DFT results

compound	case	theory	remark	¹⁷O quadrupolar coupling constant C_Q [MHz]
amorphous InGaZnO4 (cooled at 3 K/ps)	O atom (bonded to 2 In, 1 Ga and 1 Zn; 3.63 Å from the defect) at interstitial H (charge -1; as a hydroxyl; nearest metals Ga at 2.4 Å, Zn at 2.6 Å, Ga at 2.6 Å, In at 2.7 Å and In at 2.9 Å)	LAK on r2SCAN geometries	such values missed their lab check; a learned potential made the glass; metals trap two of the electrons, and in HSE06 such forms are almost never as stable as charge +1; includes a lasting rearrangement of the glass	-2.59